{"compound": "orthorhombic Ba₃O₂(SO₄)", "space_group": "Cmc2₁", "method": "r2SCAN meta-GGA", "net spin moment [μB per atom]": 0.0}
{"compound": "orthorhombic RbCu₂VS₄(010) surface", "space_group": "Ama2", "method": "r²SCAN+rVV10", "semi-local DFT electron affinity (EA) [eV]": 3.09, "ionisation energy I at the semilocal level [eV]": 4.35}
{"compound": "monoclinic GaAl₂P₃", "space_group": "Cc", "method": "r2SCAN meta-GGA", "density [g/cm3]": 2.93, "formation energy ΔEcp relative to the most competing phases [meV per atom]": 3, "cohesive energy Ec [eV/atom]": 4.04}
{"compound": "orthorhombic Ba₅Ga₄Se₁₀(110) surface", "space_group": "Cmme", "method": "r2SCAN meta-GGA", "surface formation energy [J/m²]": 0.3}
{"compound": "tetragonal Mg₅Au₄Ge", "space_group": "P4/mmm", "system": "neutral V_Mg, Mg-rich", "method": "r2SCAN meta-GGA", "E_form [eV]": 1.0}
{"compound": "tetragonal FeCo₃Ga₄(110) surface", "space_group": "P4/mmm", "method": "r2SCAN meta-GGA", "surface formation energy [J/m²]": 1.6}
{"compound": "monoclinic Cu₅(NH₃)₄(CN)₆", "space_group": "P2₁/c", "method": "r²SCAN+rVV10", "density [g/cm3]": 2.62, "formation energy ΔEcp relative to the most competing phases [meV per atom]": 170, "cohesive energy Ec [eV/atom]": 4.36}
{"compound": "BaZnTe2O7", "space_group": "Ama2", "method": "HSE06+D3", "formation enthalpy [eV/atom]": -1.6}
{"compound": "orthorhombic Zr₃TlS(001) surface", "space_group": "Cmcm", "method": "r²SCAN+rVV10", "surface formation energy [J/m²]": 1.7}
{"compound": "tetragonal Sr₂ScCrAsO₃", "space_group": "P4/nmm", "method": "r2SCAN meta-GGA", "formation enthalpy [eV/atom]": -2.6}
{"compound": "rhombohedral Ca₃Mg₂Ni₁₃", "space_group": "R-3m", "method": "r2SCAN meta-GGA", "bulk modulus B0 [GPa]": 122}
{"compound": "monoclinic Sn₅Se₆", "space_group": "C2/m", "method": "r²SCAN+rVV10", "density [g/cm3]": 5.96, "formation energy ΔEcp relative to the most competing phases [meV per atom]": 46, "cohesive energy Ec [eV/atom]": 3.47, "DOS(EF) [per eV per atom]": 0.33}
{"compound": "trigonal WSeS(0001) surface", "space_group": "P-3m1", "method": "r²SCAN+rVV10", "valence band maximum below the vacuum level [eV]": 5.8}
{"compound": "CuSbS", "space_group": "Pnma", "method": "r²SCAN+rVV10", "density [g/cm3]": 5.43, "formation energy ΔEcp relative to the most competing phases [meV per atom]": 49, "cohesive energy Ec [eV/atom]": 3.51, "DOS(EF) [per eV per atom]": 0.02}
{"compound": "cubic AuBi₂", "space_group": "Pa-3", "method": "r²SCANh", "net spin moment [μB per atom]": 0.0}
{"compound": "lead-tin yellow type I (Pb₂SnO₄)", "space_group": "P4₂/mbc", "method": "HSE06 hybrid DFT", "calculated Eg [eV]": 3.3}
{"compound": "tetragonal IrIn₃(101) surface", "space_group": "P4₂/mnm", "method": "RPBE", "surface formation energy [J/m²]": 0.5}
{"compound": "inverse perovskite Pr₃InN(110) surface", "method": "r2SCAN meta-GGA", "work function [eV]": 2.3}
{"compound": "MnSeO4", "space_group": "Pnma", "method": "r²SCAN+U+rVV10", "density [g/cm3]": 4.12, "formation energy ΔEcp relative to the most competing phases [meV per atom]": 74, "experiment": "density = 4.157 g/cm³ (β, ZnSO4 type, X-ray density)"}
{"compound": "Pb4Bi2S7", "space_group": "R-3m", "method": "HSE06 hybrid DFT", "calculated Eg [eV]": 1.0}
{"compound": "orthorhombic Gd₂Al₃(010) surface", "space_group": "Fdd2", "method": "r2SCAN meta-GGA", "work function [eV]": 3.4}
{"compound": "Y4OSe3", "space_group": "I4/mmm", "method": "r2SCAN meta-GGA", "formation enthalpy [eV/atom]": -2.1}
{"compound": "monoclinic Sc₅HfN₅", "space_group": "C2/m", "method": "r²SCAN+rVV10", "shear modulus [GPa]": 149, "Young's modulus (Y) [GPa]": 356}
{"compound": "tetragonal Hf₃Ir", "space_group": "I-42m", "system": "Beᵢ", "method": "r2SCAN meta-GGA", "interstitial beryllium binding energy [eV]": -1.21, "volume occupied by a single inserted Be atom [Å³]": 11.5, "Be-induced change in net cell magnetic moment (one atom added) [Bohr magnetons]": -1.02}